First-principles data

Within r2SCAN+U, MnNbVO6 in P21/m is found to have an electron DOS effective mass of 16 m0, a CB effective density of states at 300 K of 1.5e+21 cm⁻³, an E(next same-spin CB) − E(lowest CB) of 0.00 eV, a m_h of 18 m0, a hole DOS mass m_dh of 16 m0 and an effective density of states in the valence band at 300 K of 1.6e+21 cm⁻³.
Cs2RhO3 in Cmcm was studied in r2SCAN+rVV10, where its electron DOS effective mass equals 27 m0, its CB effective density of states at 300 K equals 3.5e+21 cm⁻³, its E(next same-spin CB) − E(lowest CB) equals 0.45 eV, its m_h equals 28 m0, its hole DOS mass m_dh equals 16 m0 and its effective density of states in the valence band at 300 K equals 1.6e+21 cm⁻³.
CaAgF5 in P-1 was studied in r2SCAN meta-GGA, where its electron DOS effective mass equals 8.3 m0, its CB effective density of states at 300 K equals 6.1e+20 cm⁻³, its E(next same-spin CB) − E(lowest CB) equals 0.10 eV, its m_h equals 22 m0, its hole DOS mass m_dh equals 15 m0 and its effective density of states in the valence band at 300 K equals 1.5e+21 cm⁻³.
Within r2SCAN+rVV10, Li2PbNpBr8 in P-1 is found to have an electron DOS effective mass of 11 m0, a CB effective density of states at 300 K of 8.9e+20 cm⁻³, an E(next same-spin CB) − E(lowest CB) of 0.00 eV, a ΔE from CBM to opposite-spin CBM of 0.60 eV, a m_h of 1.6 m0 and a hole DOS mass m_dh of 1.5 m0.